{"formula": "Ga₂AlAs₃", "sg": "Imm2, #44", "case": "(010)-oriented surface, d_slab = 12.1 Å", "xc": "DFT-PBEsol", "mean NN distance [angstrom]": 2.448, "vertical distance between the film's topmost and bottommost nuclei [angstrom]": 10.53, "shortest interatomic distance d_min [angstrom]": 2.434}